* (111) surface of TiN with a full oxygen overlayer where the next nitrogen layer would lie and hydrogen on every third oxygen atom, surface Ti atom (bonded to 3 O, and to 2 F of the adsorbate; 1.0 Å above the adsorbate-free surface's top heavy atom) beside reacted SF6 (split into F4S (with no bond to the surface) and 2 × F (on Ti)), coverage = 1.08/nm2: r2SCAN ΔSCF on r2SCAN+rVV10 geometries (remark: its lab check passed, but had no case like this; an idealized termination; other products may be lower) ΔBE(Ti 2p3/2) vs. the substrate peak 1.76 eV, ΔBE_initial(Ti 2p3/2) vs. substrate peak 1.74 eV, relaxation contribution to the Ti 2p3/2 chemical shift with respect to the substrate peak 0.02 eV
* TiSi₂(001) (Strukturbericht C54, clean surface), surface Ti atom (bonded to 8 Si, and to Br of the adsorbate; 0.1 Å above the adsorbate-free surface's top heavy atom) beside reacted HBr (split into Br (on Ti) and H (on Si and Ti)), coverage = 0.64/nm2: PBEsol ΔSCF on r2SCAN+rVV10 geometries (remark: its lab check passed, but had no case like this; the thin slab distorts; the surface is metastable, as it has a lower form; other products may be lower) ΔBE(Ti 2p3/2) vs. the substrate peak 0.80 eV
* surface-hydroxylated anatase TiO₂(001) (4.7 OH_t/nm²), surface Ti atom (bonded to 6 O; 1.5 Å below the adsorbate-free surface's top heavy atom) beside the adsorbed product of the step O-TiCl3* + H2O → O-TiCl2(OH)* + HCl (earlier: TiCl4 binds at O-H and loses Cl as HCl), coverage = 0.78/nm2: PBEsol ΔSCF on r2SCAN+rVV10 geometries (remark: its lab check passed, but had no case like this; the real surface's full reconstruction is left out; the product may have lower forms; less sure for a transition metal in a compound) ΔBE(Ti 2p3/2) vs. the substrate peak 0.10 eV